Calculated properties

CuAu-ordered AsGa₂P (biaxially strained by -1% in the (001) plane) was studied in SevenNet-0 (machine-learned potential), where its strain energy Es equals 1.295 meV per atom and its avg. in-plane stress (+ = tension) equals -0.937 GPa.
tantalum niobium oxide (Ta₃NbO₁₀) in Cm (ε_biax = +1.5% in the (100) plane, all other strains zero) was studied in DFT (PBEsol), where its strain energy Es equals 10.20 meV per atom and its avg. in-plane stress (+ = tension) equals 8.015 GPa.
rubidium manganese telluride (RbMnTe₂) in I4̄m2 (biaxially strained by +3% in the (001) plane) was studied in DFT (PBEsol) (remark: doubtful), where its strain energy Es equals 2.904 meV per atom.
Within PET-OMAD-S (machine-learned potential), lithium tantalum niobium oxide (Li₂TaNbO₆) in R3 (biaxially strained by +1.2% in the (0001) plane) is found to have a strain energy Es of 1.959 meV per atom and an avg. in-plane stress (+ = tension) of 2.468 GPa.
HfTiNi2Sn2 in Pmn21 (+3% biaxial strain in the (100) plane) was studied in DFT (PBE), where its strain energy Es equals 22.79 meV per atom and its avg. in-plane stress (+ = tension) equals 6.268 GPa.
Within DFT (PBE), B₅GaP₆ in Cm (ε_biax = +1.5% in the (001) plane, all other strains zero) is found to have a strain energy Es of 6.619 meV per atom and an avg. in-plane stress (+ = tension) of 5.362 GPa.
Within PBE+D3(BJ), GeS₅Se₅Sn₄ in P3m1 (uniaxial [112̄0] strain of -1%) is found to have a strain energy Es of 0.741 meV per atom and a σ_uniaxial (tensile > 0) of -0.978 GPa.
An isolated sheet of SeTeW (-2.4% in-plane biaxial strain) was studied in PET-MAD-S 1.6 (machine-learned potential), where its strain energy Es equals 11.95 meV per atom and its average in-plane stress (tensile positive) equals -2.335 N/m.
Within PET-MAD-S 1.6 (machine-learned potential), Bi₂Ge₂Te₅ in Cm (uniaxial [100] strain of +2.25%) is found to have a strain energy Es of 2.306 meV per atom and a σ_uniaxial (tensile > 0) of 0.990 GPa.
MgIn2HfO6 in P-3m1 (+1.5% uniaxial strain along [11-20]) was studied in DFT (r2SCAN), where its strain energy Es equals 1.099 meV per atom and its σ_uniaxial (tensile > 0) equals 1.845 GPa.
Within DFT (PBE), Ag₂BrCl in R3̄m (biaxially strained by +1.5% in the (0001) plane) is found to have a strain energy Es of 1.049 meV per atom and an avg. in-plane stress (+ = tension) of 0.508 GPa.
lithium molybdenum iron phosphide (Li₄MoFe₃P₄) in Amm2 (biaxially strained by -2% in the (100) plane) was studied in SevenNet-l3i5 (machine-learned potential), where its strain energy Es equals 5.168 meV per atom and its avg. in-plane stress (+ = tension) equals -3.033 GPa.
Within optB88-vdW, MoS₂Te₂W in P3m1 (strained +4.5% in shear between [11̄00] and [112̄0]) is found to have a strain energy Es of 8.888 meV per atom and a shear stress of 2.794 GPa.
Within DFT (PBE), Al₂BiP in R3̄m (biaxially strained by +1.2% in the (0001) plane) (remark: doubtful: it includes the strain energy of another functional's geometry) is found to have a strain energy Es of -1.086 meV per atom.
Within DFT (PBE), intermetallic MgAu₂Al in P6₃/mmc (uniaxial [0001] strain of -3%) (remark: doubtful) is found to have a strain energy Es of 8.228 meV per atom.
InGa3As2Sb2 in P3m1 (+2.4% biaxial strain in the (0001) plane) was studied in PW91, where its strain energy Es equals 10.28 meV per atom and its avg. in-plane stress (+ = tension) equals 2.317 GPa.
Within DFT (PBE), GeO₈Sn₃ in Immm (uniaxial [010] strain of +0.75%) is found to have a strain energy Es of 0.500 meV per atom and a σ_uniaxial (tensile > 0) of 2.060 GPa.
intermetallic AgCuCd in Imma (uniaxial [001] strain of -0.75%) was studied in PET-OMat-S (machine-learned potential), where its strain energy Es equals 0.106 meV per atom and its σ_uniaxial (tensile > 0) equals -0.268 GPa.
Within GFN1-xTB (tight binding), Al₂AsP in Pmn2₁ (biaxially strained by +1.6% in the (001) plane) is found to have a strain energy Es of 4.881 meV per atom and an avg. in-plane stress (+ = tension) of 2.218 GPa.
AlBN₂ in R3m (biaxially strained by +1% in the (0001) plane) was studied in DFT (LDA), where its strain energy Es equals 2.886 meV per atom and its avg. in-plane stress (+ = tension) equals 5.792 GPa.
arsenic telluride in C2/m (uniaxially strained by +1.6% along [100], zero transverse strain) was studied in PBE+D3(BJ), where its strain energy Es equals 1.178 meV per atom and its σ_uniaxial (tensile > 0) equals 0.829 GPa.
Within DFT (PBE), Ge₄Si₇Sn₃ in Cm (biaxially strained by +2.4% in the (010) plane) is found to have a strain energy Es of 12.22 meV per atom and an avg. in-plane stress (+ = tension) of 3.294 GPa.
Within B3LYP, indium gallium antimonide (InGa₃Sb₄) in P4̄3m (biaxially strained by -0.75% in the (111) plane) (remark: doubtful: it includes the strain energy of another functional's geometry) is found to have a strain energy Es of 4.008 meV per atom.
silver bismuth oxide (AgBiO₂) in C2/m (uniaxially strained by +2.4% along [001], zero transverse strain) was studied in PET-OMat-S (machine-learned potential), where its strain energy Es equals 1.902 meV per atom and its σ_uniaxial (tensile > 0) equals 1.161 GPa.